Formula & Space group & Case & Functional & Calculated max. energy gap near E$_{F}$ [eV] & Calculated energy separation between the highest filled and lowest empty states [eV] \\
\hline
SiGe5N8 & Pm & neutral Si-on-Ge antisite (site 2 of 5), 28-atom cell & GW (G0W0 from PBEsol) & 4.189 & 4.189 \\